Simulation summary

TASK predicts that interstitial H in the GeO2/Ge(001) interface region (7.7 Å deep in the Ge from interface 2, bonds to 2 Ge at charge +1 vs. 1 Ge at charge -1) (remark: one site in one model; a metastable level in HSE06; its depth differs with its charge; the same calculation in HSE06 missed its lab check) has a (0/-1) charge transition level above the Ge VBM of 0.25 eV.
TASK predicts that an O-vacancy–2F complex near the interface of a HfO2 overlayer on Ge(001) (in amorphous HfO2, 0.4 Å from interface 1, where the upper (001) face of Ge meets HfO2) (remark: one site in one model; a metastable level in HSE06; includes a wider rearrangement of the stack; the same calculation in HSE06 missed its lab check) has a (-1/-2) charge transition level above the Ge VBM of 0.63 eV.